Simulation summary

Crystal, Symmetry, System, Method, Remark, Result
MnRh2In, P4/mmm, +2% biaxial strain in the (001) plane, DFT-PBEsol, -, average volume per atom 15 Å³/atom
Ti₄Zr₂GeAs₂, #38, external pressure of 4.5 GPa, LDA (VWN), -, DOS within ~0.2 eV of EF 0.548 states/eV per atom
ordered Au₂Sn₀.₅Ge₀.₅Sb, #74, "Imma ordered phase, 62% dissimilar pairs", DFT-HSE06, doubtful: it includes the strain energy of another functional's geometry, total-energy difference E − E(ordered P2/m) 1.753 meV/atom
KCrF6, R-3, spins parallel, HISS, -, total magnetic moment per atom 0.1 Bohr magnetons per atom
Co4NiVS8, R3m, +2% biaxial strain in the (0001) plane, DFT-r2SCAN, -, lattice parameter a 6.931 angstrom; c lattice constant 15.57 angstrom; density ρ 4.629 g/cm^3; average nearest-neighbour interatomic distance 2.219 angstrom; shortest bond length from Ni to its first coordination sphere 2.135 angstrom; maximum first-shell Ni–neighbour separation r_max 2.168 angstrom
CdZn4SeTe4, Cm, -, Stillinger-Weber (force field), without LO-TO splitting, highest phonon wavenumber at q = 0 (without LO–TO splitting) 300 cm⁻¹
Cu₂Ir₃, #166, -, DFT-r2SCAN, -, DOS within ~0.2 eV of EF 0.898 states/eV per atom
Al₃Cu₈CoTi₄, #123, external pressure of 16 GPa, PBEsol+SOC, -, total magnetic moment per atom 0.2 Bohr magnetons per atom
Al₃Zn₃Zr₂, #47, +0.75% isotropic strain within the (100) plane, PET-MAD-S 1.6 (machine-learned potential), -, average volume per atom 17 Å³/atom
Cd₆S₂SeTe₃, #156, -2.4% isotropic strain within the (101̄0) plane, HSEsol, -, "theoretical direct gap Eg,dir 0.691 eV"
Zn₂Pt₂Sc, #123, lattice fixed to that of LaPt₂Zn₂, DFT-HSE06, -, theoretical energy gap 0.0 eV
CoCa₈, #225, uniaxial [110] strain of -0.75%, DFT-HSE06, -, average volume per atom 39 Å³/atom